First-principles data

According to r²SCAN+D3(BJ), C9H7Bi3 [P-1, no. 2] (remark: doubtful: it includes the strain energy of another functional's geometry) has a ΔE_f of 0.4 eV per atom.
At the rev-vdW-DF2 level, PtMoTe4 [C2/m] shows a ΔE_f of -0.1 eV per atom.
According to PET-OMat-S (machine-learned potential), Mo4N4Ta [I4/m, no. 87] has a ΔE_f of -0.5 eV per atom.
According to MACE-MPA-0 (machine-learned potential), Br4Cl2TaTl2 [C2/m, no. 12] has a ΔE_f of -1.2 eV per atom.
According to DFT-PBEsol, At2Ba [P-3m1, no. 164] (remark: doubtful: it includes the strain energy of another functional's geometry) has a ΔE_f of -1.7 eV per atom.
At the DFT-PBEsol level, CsRbS4Sc2 [P-6m2, no. 187] shows a ΔE_f of -1.8 eV per atom.
At the DFT-r2SCAN level, Au5Os4 [I4/mmm, no. 139] shows a ΔE_f of 0.5 eV per atom.
According to DFT-PBEsol, YHf4Mn5 [P4/mmm] has a ΔE_f of 0.0 eV per atom.
At the DFT-r2SCAN level, Co8Ta [I4/mmm, no. 139] (remark: doubtful: it includes the strain energy of another functional's geometry) shows a ΔE_f of 0.0 eV per atom.
At the DFT-r2SCAN level, Co3Fe2Ga [Cmmm, no. 65] (remark: doubtful: it includes the strain energy of another functional's geometry) shows a ΔE_f of -0.2 eV per atom.
At the DFT-PBEsol level, Be3Zn3Se4Te2 [P3m1] shows a ΔE_f of -0.5 eV per atom.
According to AM05, F6LiRb2Rh [Fm-3m, no. 225] (remark: doubtful: it includes the strain energy of another functional's geometry) has a ΔE_f of -2.6 eV per atom.
At the DFT-HSE06 level, TiRh2Al5 [Cm] shows a ΔE_f of -0.7 eV per atom.
At the BEEF-vdW level, Co3Pd [P-6m2, no. 187] shows a ΔE_f of 0.1 eV per atom.
According to DFT-HSE06, BaHfPd2Sb2 [P-3m1, no. 164] (remark: doubtful: it includes the strain energy of another functional's geometry) has a ΔE_f of -1.0 eV per atom.
According to r²SCAN+rVV10, double perovskite Ba2MoNiO6 has a ΔE_f of -2.6 eV per atom.